Computed values

amorphous InGaZnO4 (cooled at 3 K/ps), O atom (of a hydroxyl; neighbours In at 2.14 Å (which has 5 O), In at 2.25 Å (5 O); H at 0.979 Å; 0.98 Å from the defect) at interstitial H (charge +1; as a hydroxyl; nearest metals In at 2.6 Å, In at 2.6 Å, In at 2.6 Å, Zn at 2.7 Å and Zn at 3.0 Å), 1 eV broadening, energy scale calibrated to ZnO's measured peak | r2SCAN with half a core hole (remark: such values missed their lab check; a learned potential made the glass) | O K-edge onset energy (σ = 0.25 Mb): 532.68 eV | center of gravity of the O K-edge absorption from 528 to 548 eV: 539.82 eV | O K-edge XANES peak energy (peak 1 of 3): 534.0 eV | O K-edge absorption peak energy (2nd of 3 peaks): 539.1 eV | hν at O K-edge XAS peak 3 of 3: 540.5 eV